DFT results

crystal; symmetry; system; method; calculated smallest valence-to-conduction band gap at the same k-point [eV]
YAl3Ga2N6; P3m1; under biaxial strain of -3.6% in the (0001) plane; SCAN; 0.795